We ran r2SCAN+rVV10 on the reaction O-SiH2I* + OH → O-SiHI* + H2O (hydrogen abstraction by a radical; following O-H* + SiH2I2 → O-SiH2I* + HI; the grafted Si is bonded to one O of the surface) on α-cristobalite SiO<sub>2</sub>(101) surface with 4.9 single silanol groups/nm² (simulation box cross-sectional area: 1.63 nm2) (remark: not checked against measurements; no other adsorption site was searched) and found that its binding energy of the reactant to the surface (negative if bound) is -0.42 eV.